Q: What does DFT (PBE) give for the tetragonal tungsten disilicide(110) surface [I4/mmm] (13.6 Å film) (remark: doubtful: it includes the strain energy of another functional's geometry)?
A: The surface formation energy is 2.27 J/m2.